Computed values

Formula  System  Theory  E(+/-) - E<sub>VBM</sub> [eV]  E<sub>CBM</sub> - E(+/-) [eV]
rock-salt PbTe  point defect H<sub>i</sub>  r²SCAN+rVV10 with HSE06 band edges  0.78  0.36